Computed values

c-Si, Ge_{i}, charge +1, spin 1/2, about C3v symmetry, nucleus: Si with 4 Si at 2.38 to 2.40 Å and 1 Ge at 2.71 Å, 2.71 Å from the atom with the most spin / DD-PBE0 on HSE06 geometries (remark: this charge is never the stable one; probably depends on the cell's size) / spin density integrated over the atom's Voronoi cell: 0.021 electrons